DFT results

the molecular O2 interstitial defect in a-InGaZnO4 (charge -2, as a peroxide ion, with O bonded to In at 2.14 Å, and O bonded to Ga at 1.93 Å, In at 2.17 Å) was studied in r2SCAN (remark: a learned potential made the glass), where its O–O bond length equals 1.500 angstrom, its maximum harmonic wavenumber ν̃_max of the defect atoms, host held fixed equals 847 cm⁻¹ and its avg. Bader charge per atom of that O equals -0.69 e.